Computed values

compound	space group	method	V/N [Å^3/atom]
CsLaTeS	P1	PET-OMAD-S (machine-learned potential)	37
YAu3	Pmmn	PBEsol	19
Sr2PdO4	Pbam	PBEsol	14
Co₈Mn₃AlGa₄	Pm3̄m	r2SCAN	12